Calculated properties

Compound  Symmetry  Case  Functional  Remark  Harmonic average of the effective mass of holes over crystal directions [mₑ]
tetragonal KLaSn2O6  No. 123  -1% uniaxial deformation along [001]  PBE+D3(BJ)  doubtful  1.944
monoclinic SnGeBi4S8  No. 12  -  LDA  doubtful  0.435
trigonal Sc2InN3  No. 164  -  LDA  -  0.392
tetragonal Lu2CH2  No. 119  fixed Y2CH2 cell  mBJ  -  0.633